{"formula": "triclinic MgCd3AsSe2I", "sg": "P1", "xc": "HSE06 hybrid DFT", "mixing enthalpy with respect to I-4 Cd4AsSe2I and I-4 Mg4AsSe2I [meV per atom]": -4.109}